Calculated properties

We ran GGA-PBEsol on orthorhombic Al4PAs3 (space group Pmm2) and found that its theoretical band gap is 1.19 eV.
When InGa3Se3S (space group P3m1) is calculated with GW (G₀W₀@PBEsol), the theoretical band gap is 1.50 eV.